3C-SiC (F-43m), La on C's site, charge +3, La relaxed off the site, no free-carrier scattering
functional: PBEsol (partly with r2SCAN force constants) + T-matrix and Boltzmann transport
remark: the same calculation in r2SCAN missed its lab check on dopants that give free carriers; the defect's scattering is probably a little low; may not be converged in the phonon mesh; from a small supercell, whose images affect the defect strongly
defect density threshold for 10% suppression of κ$_{ph}$ at room temperature: 1.3e+18 per cm³
defect density threshold for 50% suppression of κ$_{ph}$ at room temperature: 2.1e+19 per cm³